orthorhombic Au2SO3Se3 in Pmma, #51 was studied in r²SCAN+rVV10, where its net magnetization equals 0.0 Bohr magnetons per atom.
tetragonal CaMg3Te4 (calcium magnesium telluride) in P4/mmm, #123 was studied in r²SCAN+rVV10, where its net magnetization equals 0.0 Bohr magnetons per atom.
Within r²SCAN+U, Mg4W2O9 in C2/c (remark: the magnetic order is undecided) is found to have a net magnetization of 0.1 Bohr magnetons per atom.
Within hybrid DFT (HSE06), triclinic NaMn3AlO8 (sodium manganese aluminum oxide) in P-1, #2 is found to have a net magnetization of 0.0 Bohr magnetons per atom.
Within r²SCAN+rVV10, orthorhombic Cu2NiWS5 (copper nickel tungsten sulfide) in Cmcm, #63 is found to have a net magnetization of 0.1 Bohr magnetons per atom.
orthorhombic Nb3N4 (niobium nitride) in Cmcm, #63 was studied in DFT (r2SCAN), where its net magnetization equals 0.0 Bohr magnetons per atom.
Within DFT (r2SCAN), triclinic intermetallic Zr2IrSn in P-1, #2 is found to have a net magnetization of 0.0 Bohr magnetons per atom.
Within DFT (r2SCAN), monoclinic intermetallic Ti3CrSn8 in C2, #5 is found to have a net magnetization of 0.0 Bohr magnetons per atom.
Within r²SCAN+rVV10, triclinic Cu2CTe3 in P1, #1 is found to have a net magnetization of 0.0 Bohr magnetons per atom.
Within DFT (r2SCAN), AgBI4 in Cmcm is found to have a net magnetization of 0.0 Bohr magnetons per atom.
Within DFT (r2SCAN), orthorhombic BeNiCr2O5 (beryllium nickel chromium oxide) in Pbam, #55 is found to have a net magnetization of 0.1 Bohr magnetons per atom.
Within r²SCAN+rVV10, tetragonal dicalcium silicide (Ca2Si) in P4/n, #85 is found to have a net magnetization of 0.0 Bohr magnetons per atom.
monoclinic Mn5NiSi6 (manganese nickel silicide) in P2_1, #4 was studied in DFT (r2SCAN), where its net magnetization equals 0.0 Bohr magnetons per atom.
NaAgSiF6 in C2/m was studied in DFT (r2SCAN), where its net magnetization equals 0.0 Bohr magnetons per atom.
orthorhombic BiGaO5C in Pnma, #62 was studied in DFT (r2SCAN), where its net magnetization equals 0.0 Bohr magnetons per atom.
Within DFT (r2SCAN), orthorhombic intermetallic Mo2CoNiPt3 in Pmmn, #59 (remark: the magnetic order is undecided) is found to have a net magnetization of 0.4 Bohr magnetons per atom.
orthorhombic intermetallic ScZn2Ga in Pnma, #62 was studied in DFT (r2SCAN), where its net magnetization equals 0.0 Bohr magnetons per atom.
Within DFT (r2SCAN), tetragonal intermetallic MgTa2Mn in P4/nmm, #129 (remark: the magnetic order is undecided) is found to have a net magnetization of 0.0 Bohr magnetons per atom.
Within DFT (r2SCAN), cubic LiIr2H6 (lithium iridium hydride) in Fm-3m, #225 is found to have a net magnetization of 0.0 Bohr magnetons per atom.
trigonal Zr2WN4 (zirconium tungsten nitride) in P-3c1, #165 was studied in DFT (r2SCAN), where its net magnetization equals 0.0 Bohr magnetons per atom.
tetragonal V4Nb8Ta3MnS8 in P4mm, #99 was studied in r²SCAN+rVV10 (remark: the magnetic order is undecided), where its net magnetization equals 0.0 Bohr magnetons per atom.
Within DFT (r2SCAN), orthorhombic Ga2AlB3 (gallium aluminum boride) in Immm, #71 is found to have a net magnetization of 0.0 Bohr magnetons per atom.
Within DFT (r2SCAN), cubic intermetallic Zr2Co3RhIn2 in Pn-3m, #224 is found to have a net magnetization of 0.0 Bohr magnetons per atom.
Lu2ZnO4 in Imm2 was studied in DFT (r2SCAN), where its net magnetization equals 0.0 Bohr magnetons per atom.
Within r²SCAN+rVV10, monoclinic Ge3SiTe5 in Pc, #7 is found to have a net magnetization of 0.0 Bohr magnetons per atom.
cubic Ba3SbI3 in Pm-3m, #221 was studied in HSEsol, where its net magnetization equals 0.0 Bohr magnetons per atom.
Within r²SCANh, KGeH3 in Pnma is found to have a net magnetization of 0.0 Bohr magnetons per atom.
Within r²SCAN+rVV10, monoclinic AuCrSnTe5 (gold chromium tin telluride) in P2_1/m, #11 is found to have a net magnetization of 0.0 Bohr magnetons per atom.
Within DFT (r2SCAN), Tl2InTaS5 in C2/m is found to have a net magnetization of 0.0 Bohr magnetons per atom.
GaCrMoTe4 in P3m1 was studied in r²SCAN+rVV10 (remark: the magnetic order is undecided), where its net magnetization equals 0.1 Bohr magnetons per atom.
Within r²SCAN+rVV10, orthorhombic KAuTe (potassium gold telluride) in Pmma, #51 is found to have a net magnetization of 0.0 Bohr magnetons per atom.
tetragonal holmium vanadate (HoVO4) in P4/nbm, #125 was studied in DFT (r2SCAN) (remark: 4f moments left out), where its net magnetization equals 0.0 Bohr magnetons per atom.